Computed values

* AsBInP (I2$_1$2$_1$2$_1$, #24): DFT-PBE mean bond length at the P site for 2-fold coordination 2.058 Å